Calculated properties

SrZnBiF in P4/nmm, +1.5% isotropic strain within the (001) plane | Hartree-Fock | mean atomic volume: 25.7 A^3/atom